## ordered Hf0.5Zr0.5O2 (Pc), fluorine–lanthanum complex (F_O–La_Zr), polar orthorhombic phase, Hf and Zr in alternate (001) planes, charge -1, spin 1/2, on the O site with 1 Hf and 2 Zr at a mean 2.11 Å, about C1 symmetry, nucleus: Hf with 7 O at 2.06 to 2.23 Å, 3.38 Å from the atom with the most spin
PBEsol on HSE06 geometries results
remark: hardly checked against measurements for such a metal; this charge is never the stable one; the isotropic part lacks core polarization
Hf-177 isotropic HFCC: 24.4 MHz
¹⁷⁷Hf anisotropic hyperfine parameter b (A∥ = a + 2b): -1.01 MHz

## the aqueous cleavage of the Ge-Ge bond of GeH2-Ge on an edge of a ten-atom cage cut from germanium and capped with H, as on a (100) face (a cluster model of germanium) by F⁻, 3 further explicit waters, etchant at 1 mol/L, direct path with no adduct
ωB97M-V/SMD//B3LYP-D4 results
remark: this method missed its lab check; ωB97M-V's barriers for Ge and SiGe are far above those from measured etch rates
gas-phase electronic energy term in the Gibbs free energy barrier ΔG‡ at 25 °C: 4.9 kJ/mol
continuum solvation contribution to the Gibbs energy of activation at 25 °C: 93.4 kJ/mol
ZPE contribution to ΔG‡ at 25 °C: -4.1 kJ/mol
finite-temperature enthalpy correction to the Gibbs free energy barrier (without ZPVE) at 25 °C: -1.5 kJ/mol
entropic contribution (−TΔS‡) to the Gibbs free energy of activation at 25 °C: 62.2 kJ/mol

## low quartz (O2Si), zirconium–zirconium complex (Zr_Si–Zr_Si), net spin 1 μB at charge +1 and 0 μB at charge 0
DD-r²SCAN results
remark: it has rearranged away from the named sites; the pair isn't bound at some charges; one vibration describes it poorly; such barriers missed their lab check, and real ones can be far lower
hole capture barrier from Marcus theory (initial charge state 0): 0.00 eV

## amorphous ternary oxide containing indium and zinc in a mole ratio of 1 to 2, O atom (bonded to 1 In and 3 Zn; 3.31 Å from the defect) at an O vacancy holding one H (charge +1; as H on metal; the missing O was bonded to 2 In and 2 Zn; nearest metals Zn at 2.0 Å, In at 2.1 Å, Zn at 2.1 Å, In at 2.5 Å and Zn at 2.9 Å)
DFT-r2SCAN results
remark: such values missed their lab check; a learned potential made the glass
¹⁷O QCC (C_Q): -1.72 MHz
η (EFG): 0.58